H + Hg system (two neutral atoms in free space), lowest electronic state found, relative to the separated-atom limit; scalar-relativistic r2SCAN (remark: not checked against measurements); interaction potential at an internuclear distance of 0.7 Å 45.10 eV; interaction potential at an internuclear distance of 0.8 Å 26.70 eV; interaction potential at an internuclear distance of 0.9 Å 15.87 eV; interaction potential at an internuclear distance of 1 Å 9.279 eV; interaction potential at an internuclear distance of 1.1 Å 5.198 eV; interaction potential at an internuclear distance of 1.2 Å 2.671 eV
an isolated pair of neutral Mn and Se atoms, lowest electronic state found, relative to the separate atoms; scalar-relativistic ωB97M-V (remark: not checked against measurements); interaction potential at an internuclear distance of 2 Å -1.803 eV
Se + I system (two neutral atoms in free space), lowest electronic state found, relative to the separated-atom limit; scalar-relativistic LDA (remark: not checked against measurements); interaction potential at an internuclear distance of 0.7 Å 883.6 eV; interaction potential at an internuclear distance of 0.8 Å 536.2 eV; interaction potential at an internuclear distance of 0.9 Å 331.0 eV; interaction potential at an internuclear distance of 1 Å 211.5 eV; interaction potential at an internuclear distance of 1.1 Å 139.2 eV; interaction potential at an internuclear distance of 1.2 Å 93.03 eV
an isolated pair of neutral C and Sb atoms, lowest electronic state found, relative to the separate atoms; scalar-relativistic LDA (remark: not checked against measurements); interaction potential at an internuclear distance of 1.8 Å -4.842 eV
Se + Te system (two neutral atoms in free space), lowest electronic state found, relative to the separated-atom limit; scalar-relativistic ωB97M-V (remark: not checked against measurements); interaction potential at an internuclear distance of 0.3 Å 10458.8 eV; interaction potential at an internuclear distance of 0.35 Å 7108.9 eV; interaction potential at an internuclear distance of 0.4 Å 4996.1 eV; interaction potential at an internuclear distance of 0.45 Å 3517.1 eV; interaction potential at an internuclear distance of 0.5 Å 2551.9 eV; interaction potential at an internuclear distance of 0.6 Å 1450.7 eV
an isolated pair of neutral Se and In atoms, lowest electronic state found, relative to the separate atoms; scalar-relativistic r2SCAN (remark: not checked against measurements); interaction potential at an internuclear distance of 0.8 Å 498.4 eV; interaction potential at an internuclear distance of 0.9 Å 303.8 eV; interaction potential at an internuclear distance of 1 Å 186.6 eV; interaction potential at an internuclear distance of 1.1 Å 116.8 eV; interaction potential at an internuclear distance of 1.2 Å 74.36 eV; interaction potential at an internuclear distance of 1.3 Å 47.70 eV
an isolated pair of neutral Y and Nb atoms, lowest electronic state found, relative to the separate atoms; scalar-relativistic CCSD(T) (remark: not checked against measurements); interaction potential at an internuclear distance of 0.3 Å 9832.5 eV; interaction potential at an internuclear distance of 0.45 Å 3348.6 eV; interaction potential at an internuclear distance of 0.5 Å 2387.7 eV; interaction potential at an internuclear distance of 0.6 Å 1314.3 eV; interaction potential at an internuclear distance of 0.7 Å 789.4 eV; interaction potential at an internuclear distance of 0.8 Å 494.6 eV
an isolated pair of neutral B and Br atoms, lowest electronic state found, relative to the separate atoms; scalar-relativistic r2SCAN (remark: not checked against measurements); interaction potential at an internuclear distance of 0.9 Å 57.88 eV; interaction potential at an internuclear distance of 1 Å 35.24 eV; interaction potential at an internuclear distance of 1.1 Å 20.18 eV; interaction potential at an internuclear distance of 1.2 Å 10.39 eV; interaction potential at an internuclear distance of 1.3 Å 4.164 eV; interaction potential at an internuclear distance of 1.4 Å 0.280 eV